Simulation summary

Within r2SCAN, trigonal potassium bismuthate (KBiO3) in P-31c, no. 163 is found to have a G of 25 GPa and a modulus of elasticity in tension of 65 GPa.

trigonal Hf3Pt2CuInSn2 in P3m1, no. 156 was studied in r2SCAN, where its G equals 71 GPa and its modulus of elasticity in tension equals 183 GPa.

rhombohedral Ir4Sb5Te3 in R3, no. 146 was studied in r2SCAN, where its G equals 65 GPa and its modulus of elasticity in tension equals 168 GPa.

tetragonal LaNi4Sn2 in I4/mcm, no. 140 was studied in r2SCAN, where its G equals 37 GPa and its modulus of elasticity in tension equals 101 GPa.